trigonal W$_{2}$Mo$_{2}$S$_{5}$Se$_{3}$ (space group P3m1, #156), Cl on the S site (site 4 of 5), 1 in 15
functional: r²SCAN+D3(BJ)
substitution energy: 1.58 eV

tetragonal Al$_{2}$AsSb (space group P$\bar{4}$m2, #115), Se on the Sb site, 1 in 8
functional: DFT (PBEsol)
substitution energy: -0.35 eV

trigonal CdZn$_{5}$O$_{6}$ (space group P3m1, #156), Y on the Zn site (site 2 of 5), 1 in 15
functional: DFT (PBEsol)
remark: doubtful: it includes the strain energy of another functional's geometry
substitution energy: -4.03 eV

wurtzite MgTe (space group P63mc), Sb substituting for Te, 1 in 18
functional: PET-OMat-S (machine-learned potential)
substitution energy: 1.78 eV

cubic Ba$_{2}$ZrTiO$_{6}$ (space group Fm$\bar{3}$m, #225), N on the O site, 1 in 24
functional: SevenNet-0 (machine-learned potential)
substitution energy: 4.92 eV

trigonal NbSiC$_{2}$ (space group P3m1, #156), W on the Nb site (site 1 of 2), 1 in 8
functional: LAK
remark: doubtful: it includes the strain energy of another functional's geometry
substitution energy: 0.69 eV

cubic Cd$_{3}$ZnSe$_{4}$ (space group P$\bar{4}$3m, #215), Ag on the Zn site, 1 in 4
functional: DFT (PBEsol)
substitution energy: 1.81 eV

cubic YF$_{3}$ (space group Pm$\bar{3}$m, #221), Mn on the Y site, 1 in 8
functional: r2SCAN meta-GGA
remark: doubtful
substitution energy: 7.41 eV

trigonal Hf$_{2}$ZrC$_{3}$ (space group P$\bar{3}$m1, #164), W on the Zr site, 1 in 4
functional: TPSS
remark: doubtful: it includes the strain energy of another functional's geometry
substitution energy: 1.89 eV

triclinic SiO$_{2}$ (space group P1, #1), N on the O site (site 1 of 8), 1 in 16
functional: SevenNet-0 (machine-learned potential)
substitution energy: 5.33 eV

rhombohedral GaAlO$_{3}$ (space group R$\bar{3}$, #148), Pb on the Al site, 1 in 8
functional: DFT-LDA
remark: doubtful: it includes the strain energy of another functional's geometry
substitution energy: 8.31 eV

tetragonal CdMg$_{3}$O$_{4}$ (space group P$\bar{4}$m2, #115), Cu on the Mg site (site 2 of 2), 1 in 12
functional: DFT-LDA
remark: doubtful: it includes the strain energy of another functional's geometry
substitution energy: 4.93 eV

hexagonal NbCu (space group P6$_{3}$/mmc, #194), Ta on the Nb site, 1 in 16
functional: DFT (PBEsol)
substitution energy: 0.03 eV

Cs2HgS2 (space group P21/c), Ag substituting for Hg, 1 in 6
functional: DFT (PBEsol)
substitution energy: 1.32 eV

Sn3GeO8 (space group Cmmm), Ga substituting for Sn (site 2 of 2), 1 in 6
functional: vdW-DF2
remark: doubtful: it includes the strain energy of another functional's geometry
substitution energy: 0.78 eV

orthorhombic Al$_{3}$NPAs (space group Imm2, #44), Ge on the Al site (site 1 of 3), 1 in 15
functional: r2SCAN meta-GGA
substitution energy: 1.88 eV

trigonal SnGe (space group P3m1, #156), Si on the Ge site (next to 4 Ge), 1 in 12
functional: DFT (PBEsol)
remark: doubtful: it includes the strain energy of another functional's geometry
substitution energy: 0.23 eV

monoclinic Ge$_{3}$Si$_{3}$N$_{8}$ (space group C2, #5), Ga on the Ge site (site 1 of 2), 1 in 6
functional: DFT (PBE)
substitution energy: 0.70 eV

InGaAl2O6 (space group R3), Zn substituting for Ga, 1 in 4
functional: DFT (PBEsol)
substitution energy: 2.99 eV

rhombohedral LuAl$_{3}$O$_{6}$ (space group R3, #146), Hg on the Al site (site 1 of 3), 1 in 12
functional: PBE+D3
remark: doubtful: it includes the strain energy of another functional's geometry
substitution energy: 8.50 eV

rhombohedral Cr$_{2}$S$_{3}$, As on the S site, 1 in 18
functional: DFT (PBEsol)
substitution energy: 1.52 eV

hexagonal WCr$_{2}$P$_{3}$ (space group P$\bar{6}$m2, #187), Nb on the Cr site, 1 in 8
functional: rVV10
remark: doubtful: it includes the strain energy of another functional's geometry
substitution energy: -0.48 eV

NaPd3O4 (space group Pm-3n), Pb substituting for Na, 1 in 4
functional: RPBE
remark: doubtful: it includes the strain energy of another functional's geometry
substitution energy: 0.87 eV

monoclinic SnHgSeTe (space group Pm, #6), In on the Hg site (next to 1 Se and 5 Te), under -1.6% of biaxial strain in the (100) plane ({100} on the underlying tetragonal axes), 1 in 8
functional: DFT-LDA
remark: doubtful: it includes the strain energy of another functional's geometry
substitution energy: -0.66 eV

rhombohedral Pb$_{2}$STe (space group R$\bar{3}$m, #166), Bi on the Te site, 1 in 7
functional: LAK
remark: doubtful: it includes the strain energy of another functional's geometry
substitution energy: 2.06 eV

rhombohedral GeSb$_{2}$Se$_{2}$Te$_{2}$ (space group R3m, #160), Zn on the Sb site (site 2 of 2), 1 in 8
functional: AM05
remark: doubtful: it includes the strain energy of another functional's geometry
substitution energy: -0.17 eV

trigonal NbMoS$_{3}$Se (space group P3m1, #156), As on the Se site, 1 in 4
functional: DFT-LDA
remark: doubtful: it includes the strain energy of another functional's geometry
substitution energy: 1.51 eV

3C-SiC, P on the C site, 1 in 27
functional: DFT (PBE)
remark: doubtful: it includes the strain energy of another functional's geometry
substitution energy: 2.13 eV

InGaSeTe (space group P3m1), Si substituting for Ga (next to 1 In and 3 Te), 1 in 8
functional: PBE+D3(BJ)
substitution energy: 1.39 eV

monoclinic ZrSnSSe$_{3}$ (space group Cm, #8), Nb on the Zr site (site 2 of 2), 1 in 6
functional: DFT (PBE)
remark: doubtful: it includes the strain energy of another functional's geometry
substitution energy: 2.00 eV

L12-ordered Au$_{3}$Cu, Zn on the Cu site, 1 in 8
functional: SCAN
remark: doubtful: it includes the strain energy of another functional's geometry
substitution energy: -0.41 eV

rhombohedral ScAlN$_{2}$ (space group R$\bar{3}$m, #166), Zn on the Al site, 1 in 8
functional: r2SCAN meta-GGA
substitution energy: 4.24 eV